r2SCAN predicts that a Ga atom (bonded to 4 O; 3.79 Å from the defect) at interstitial H (charge -1; as a hydroxyl; nearest metals Ga at 2.6 Å, In at 2.9 Å, In at 3.0 Å, Ga at 3.8 Å and Zn at 3.8 Å) in amorphous InGaZnO₄ with a low mass density of 4.75 g cm⁻³ (remark: not checked against measurements; a learned potential made the glass; metals trap two of the electrons, and in HSE06 such forms are almost never as stable as charge +1; without the cell's charged background, about 0.2 eV higher per unit of positive charge; with the core hole its sign may differ) has an initial-state gallium 1s core-electron binding energy minus its mean value in the film without defects of 0.25 eV and a Ga 1s binding energy shift in the initial-state approximation, relative to the same atom without the defect of -0.14 eV.
r2SCAN gives a Ga atom (bonded to 5 O; 3.46 Å from the defect) at interstitial H (charge -1; as a hydroxyl; nearest metals Zn at 2.3 Å, Ga at 2.4 Å, Ga at 2.4 Å, In at 2.8 Å and In at 3.2 Å) in amorphous In-Ga-Zn oxide (In:Ga:Zn = 1:3:2) (remark: not checked against measurements; a learned potential made the glass; metals trap two of the electrons, and in HSE06 such forms are almost never as stable as charge +1; includes a lasting rearrangement of the glass; without the cell's charged background, about 0.2 eV higher per unit of positive charge; with the core hole its sign may differ) an initial-state gallium 1s core-electron binding energy minus its mean value in the film without defects of 0.35 eV and a Ga 1s binding energy shift in the initial-state approximation, relative to the same atom without the defect of 0.22 eV.
r2SCAN predicts that a Ga atom (bonded to 4 O and 1 H; to 5 O without the defect; 1.73 Å from the defect) at an O vacancy holding two H (charge 0; as two H on metals; the missing O was bonded to 1 In, 1 Ga and 2 Zn; nearest metals Zn at 1.9 Å, Ga at 1.9 Å, Zn at 2.2 Å, In at 2.8 Å and Ga at 3.4 Å) in amorphous oxide with a metal composition of In:Ga:Zn = 3:1:2 (remark: not checked against measurements; a learned potential made the glass; with the core hole its sign may differ) has an initial-state gallium 1s core-electron binding energy minus its mean value in the film without defects of 0.18 eV and a Ga 1s binding energy shift in the initial-state approximation, relative to the same atom without the defect of -0.19 eV.
r2SCAN gives a Ga atom (bonded to 6 O; 3.62 Å from the defect) at an O vacancy holding two H (charge +2; as one H on metal and a hydroxyl; the missing O was bonded to 4 Ga; nearest metals Ga at 1.8 Å, Ga at 2.0 Å, Ga at 2.2 Å, Ga at 2.2 Å and Ga at 3.3 Å) in amorphous ternary oxide containing indium and gallium in a mole ratio of 1 to 2 (remark: not checked against measurements; a learned potential made the glass; without the cell's charged background, about 0.2 eV higher per unit of positive charge; with the core hole its sign may differ) an initial-state gallium 1s core-electron binding energy minus its mean value in the film without defects of -0.39 eV and a Ga 1s binding energy shift in the initial-state approximation, relative to the same atom without the defect of 0.02 eV.
r2SCAN predicts that a Ga atom (bonded to 4 O; 3.08 Å from the defect) at an O vacancy (charge +2; the missing O was bonded to 1 Ga and 3 Zn; nearest metals Zn at 2.0 Å, Zn at 2.5 Å, Zn at 2.7 Å, Ga at 2.8 Å and Ga at 3.1 Å) in amorphous oxide with a metal composition of In:Ga:Zn = 1:3:6 (remark: not checked against measurements; a learned potential made the glass; includes a lasting rearrangement of the glass; without the cell's charged background, about 0.2 eV higher per unit of positive charge; with the core hole its sign may differ) has an initial-state gallium 1s core-electron binding energy minus its mean value in the film without defects of -0.12 eV and a Ga 1s binding energy shift in the initial-state approximation, relative to the same atom without the defect of -0.40 eV.
r2SCAN gives a Ga atom (bonded to 5 O; 2.99 Å from the defect) at interstitial H (charge -1; as H on metal; nearest metals Ga at 1.6 Å, Ga at 1.9 Å, Ga at 2.8 Å, Ga at 2.9 Å and Ga at 2.9 Å) in amorphous Ga₂O₃ (remark: not checked against measurements; a learned potential made the glass; usually not the lowest form at this charge; without the cell's charged background, about 0.2 eV higher per unit of positive charge; with the core hole its sign may differ) an initial-state gallium 1s core-electron binding energy minus its mean value in the film without defects of -0.21 eV and a Ga 1s binding energy shift in the initial-state approximation, relative to the same atom without the defect of 0.07 eV.
r2SCAN predicts that a Ga atom (bonded to 4 O; to 5 O without the defect; 2.58 Å from the defect) at an O vacancy (charge +2; the missing O was bonded to 3 Ga; nearest metals Ga at 2.1 Å, Ga at 2.6 Å, Ga at 2.7 Å, Ga at 3.1 Å and Ga at 3.4 Å) in amorphous ternary oxide containing indium and gallium in a mole ratio of 1 to 5 (remark: not checked against measurements; a learned potential made the glass; includes a lasting rearrangement of the glass; without the cell's charged background, about 0.2 eV higher per unit of positive charge; with the core hole its sign may differ) has an initial-state gallium 1s core-electron binding energy minus its mean value in the film without defects of 0.28 eV and a Ga 1s binding energy shift in the initial-state approximation, relative to the same atom without the defect of 0.23 eV.
r2SCAN gives a Ga atom (bonded to 4 O; 3.75 Å from the defect) at interstitial H (charge -1; as H on metal; nearest metals Zn at 1.7 Å, In at 1.9 Å, Zn at 3.2 Å, Ga at 3.3 Å and Ga at 3.3 Å) in amorphous oxide with a metal composition of In:Ga:Zn = 1:1:2 (remark: not checked against measurements; a learned potential made the glass; usually not the lowest form at this charge; without the cell's charged background, about 0.2 eV higher per unit of positive charge; with the core hole its sign may differ) an initial-state gallium 1s core-electron binding energy minus its mean value in the film without defects of -0.17 eV and a Ga 1s binding energy shift in the initial-state approximation, relative to the same atom without the defect of -0.07 eV.
r2SCAN predicts that a Ga atom (bonded to 4 O; 3.55 Å from the defect) at an O vacancy (charge +2; the missing O was bonded to 1 In and 2 Ga; nearest metals Ga at 1.7 Å, Ga at 2.1 Å, In at 2.8 Å, Zn at 3.0 Å and Ga at 3.4 Å) in amorphous oxide with a metal composition of In:Ga:Zn = 1:4:1 (remark: not checked against measurements; a learned potential made the glass; without the cell's charged background, about 0.2 eV higher per unit of positive charge; with the core hole its sign may differ) has an initial-state gallium 1s core-electron binding energy minus its mean value in the film without defects of 0.10 eV and a Ga 1s binding energy shift in the initial-state approximation, relative to the same atom without the defect of -0.27 eV.
r2SCAN gives a Ga atom (bonded to 4 O; 2.73 Å from the defect) at interstitial H (charge +1; as a hydroxyl; nearest metals Zn at 2.3 Å, Ga at 2.4 Å, Ga at 2.7 Å, Zn at 2.8 Å and Zn at 3.2 Å) in amorphous oxide with a metal composition of In:Ga:Zn = 1:1:4 (remark: not checked against measurements; a learned potential made the glass; includes a lasting rearrangement of the glass; without the cell's charged background, about 0.2 eV higher per unit of positive charge; with the core hole its sign may differ) an initial-state gallium 1s core-electron binding energy minus its mean value in the film without defects of 0.16 eV and a Ga 1s binding energy shift in the initial-state approximation, relative to the same atom without the defect of -0.18 eV.